Cu2HgSnTeSe3 (Cm) was studied in r2SCAN+rVV10, where its nearest neighbours (Cu–Se) equals 2.40 Å, its nearest neighbours (Cu–Te) equals 2.55 Å, its nearest neighbours (Sn–Se) equals 2.58 Å and its nearest neighbours (Hg–Se) equals 2.69 Å.
Within DFT (r2SCAN), augelite (Al2(PO4)(OH)3) is found to have a nearest neighbours (H–O) of 0.97 Å, a nearest neighbours (P–O) of 1.52 Å and a nearest neighbours (Al–O) of 1.76 Å.